Computed values

We ran transition-state theory on CCSD(T)//PBE0-D3(BJ) on the gas-phase reaction Te(OiPr)2 → TeH(OiPr) + Me2CO (remark: not checked against measurements) and found that its log10(k∞/s⁻¹) at 200 °C is -6.9, its log10(k∞/s⁻¹) at 300 °C is -3.3 and its log10(k∞/s⁻¹) at 400 °C is -0.7.

We ran ωB97M-V//ωB97X-D3(BJ) on gaseous GeH3(NCO) (name: (isocyanato)germane) (remark: not checked against measurements) and found that its VIE is 10.75 eV, its first adiabatic ionization energy is 10.38 eV, its electron affinity E(optimized neutral) − E(optimized anion) is 0.00 eV and its anion VDE is 2.18 eV.

We ran r2SCAN meta-GGA on wz-BeO with a cation-site Mg concentration of 50% (stress-free, Be24Mg24O48 SQS supercell, one configuration, monodomain) (remark: not checked against measurements) and found that its elastic stiffness coefficient c11 (Voigt notation) is 239 GPa, its elastic stiffness coefficient c12 (Voigt notation) is 113 GPa, its elastic stiffness coefficient c13 (Voigt notation) is 115 GPa, its elastic stiffness coefficient c33 (Voigt notation) is 187 GPa and its elastic stiffness coefficient c44 (Voigt notation) is 92 GPa.

When O adatom layer on the (211) face of iridium (1.09 nm² surface supercell) is calculated with rev-vdW-DF2 (remark: the surface itself rearranges; a forced packing, past saturation), the work function at a coverage of 20.1 per nm² is 7.03 eV and the q_Bader per adsorbate (average, 20.1 nm⁻²) is -0.71 e.

When an In atom (bonded to 6 O at 2.11 to 2.23 Å) in amorphous In-Zn oxide (In:Zn = 1:1) (defect-free, quenched sample 3) is calculated with LAK on r²SCAN geometries (remark: such values missed their lab check, which had only other elements; a learned potential made the glass; the sign means little, as η is near 1), the C_Q(¹¹⁵In) is 121 MHz.

When the removal of one surface atom as SiBr4(g) on Si(111), with one H on each top Si atom, after replacing 7.8 H per nm² by Br (1.15 nm² cell) is calculated with rev-vdW-DF2//r²SCAN+rVV10 (remark: not checked against measurements; an upper bound; its electronic state is in doubt), the lowest removal energy found among the sites, with any ligands supplied by the surface is 6.15 eV.

When the reaction MoOCl4 → MoOCl3* + Cl* at a full inhibitor layer of aniline (bound by aniline → C6H6N* + ½ H2; 2.0 per nm²), less one molecule per cell, on pristine W(110) (1.48 nm² periodic slab, gas held at 10 Pa) is calculated with transition-state theory on r²SCAN+rVV10 (remark: not checked against measurements; the product can fall back, so it assumes a further step that takes 1 s; with estimated vibrations), the log10 of net reaction events per site per second at 250 °C, disregarding competing reactions is 3.6, the log10 of net reaction events per site per second at 400 °C, disregarding competing reactions is 2.9 and the log10 of net reaction events per site per second at 550 °C, disregarding competing reactions is 2.4.

We ran r²SCAN+rVV10 on isolated In atom on suspended pristine bilayer SiO2 (hexagonal) (adatom at its binding site) (remark: this method missed its lab check) and found that its magnitude of z relative to the sheet midplane is 4.70 Å.

When the transition state of the gas-phase silylation Pt(CH3)3Cp + SiH4 → Pt(SiH3)(CH3)3 + CpH (singlet reaction channel) is calculated with ωB97X-D3(BJ), the magnitude of the imaginary vibrational frequency is 1143 1/cm, the bond length d_Pt–H of the additional bond between the two reacting species is 1.77 Å, the Mayer bond order of the additional Pt–H bond between the two reactants is 0.29, the bond length d_C–Si of the additional bond between the two reacting species is 4.52 Å, the Mayer bond order of the additional C–Si bond between the two reactants is 0.13 and the Hirshfeld charge of the first reactant fragment is 0.11 e.

When the phosphorus-hydrogen pair (P_{Si}–H_{i}) in alpha-quartz silica (P3221) (charge -1, spin 1/2, about C1 symmetry, nucleus: P with 1 H at 1.44 Å and 4 O at 1.67 to 1.77 Å, part of the defect and with the most spin) is calculated with HSE06 hybrid DFT (remark: this charge is never the stable one; the isotropic part lacks core polarization), the isotropic hfcc a(³¹P) is 2547 MHz and the ³¹P dipolar HFC A_dip (A∥ = A_iso + 2A_dip) is 150 MHz.

We ran LAK on r²SCAN geometries on a Ga atom (bonded to 4 O at 1.79 to 1.91 Å) in amorphous mixed oxide of indium, gallium and zinc in the atomic proportions 2:1:2 (quenched structure 3, no defects) (remark: such values missed their lab check; a learned potential made the glass) and found that its ⁷¹Ga quadrupole coupling C_Q (eQV_zz/h) is -25.3 MHz.

We ran rev-vdW-DF2 on O2 adsorbed on the (010) surface of NiSi with mixed Ni/Si termination (lattice parameters b < a < c) (remark: this method missed its lab check; some starts fell apart, so it may be short-lived) and found that its adsorbate binding energy (negative = attractive) is -3.28 eV and its formation energy with H2O(g) and H2(g) as reference states is 1.57 eV.

We ran HSE06 hybrid DFT on the fluorine-phosphorus pair (F_{C}–P_{Si}) in 4H-silicon carbide (most stable geometry for each charge state) (remark: not checked against measurements) and found that its ε(+1/0) − E_VBM at ΔV/V = -1.5% (hydrostatic) is 2.459 eV, its ε(+1/0) − E_VBM at ΔV/V = +1.5% (hydrostatic) is 2.464 eV and its ε(+1/0) − E_VBM for the lowest-energy orientation under [100] uniaxial stress at +1% strain is 2.459 eV.

We ran HSE06-D3(BJ)//r²SCAN+rVV10 on the ligand transfer F* + CCl4 → Cl* + CFCl3, which hands Cl to a top Zn atom (originally bonded to 4 F and 1 O) on fluorinated wurtzite ZnO (10-10) surface with an F coverage of 11.9 nm⁻² (surface unit cell of 1.34 nm²) (remark: r2SCAN+rVV10 missed its lab check on barriers; a higher saddle may lie on the way; the product has a lower form; the surface is metastable, as it has a lower form) and found that its overall barrier including desorption (largest rise from any state to a later one) is 0.79 eV.

We ran binary-encounter-Bethe (BEB) theory on Hartree-Fock orbitals with an ωB97M-V threshold on gaseous NEt (name: ethylnitrene) and found that its maximum total electron ionization cross section σ_max is 6.98 Å².

When an O atom (bonded to 3 In and 1 Zn at 1.97 to 2.40 Å) in amorphous In-Zn oxide (In:Zn = 1:2) (defect-free, quenched sample 1) is calculated with HSE06 on r²SCAN geometries (remark: such values missed their lab check; a learned potential made the glass), the ¹⁷O QCC (C_Q) is 2.96 MHz.